| compound | system | method | remark | result |
|---|---|---|---|---|
| near-interfacial oxygen vacancy in the Si4O5N2/Si(001) system | within a-Si4O5N2, 4.7 Å beyond interface 1, first shell of 2 Si | TASK | one site in one model; the defect moves or rebonds away from this site; its rebonding leaves an atom further out short of a bond; the same calculation in HSE06 missed its lab check | defect level (+1/0) above EV of silicon 0.10 eV |
| Pt_Si near the SiO2/Si(001) interface | 3.6 Å from interface 1 on the Si side | DFT-HSE06 | one site in one model | defect level (0/-1) above EV of silicon 0.83 eV |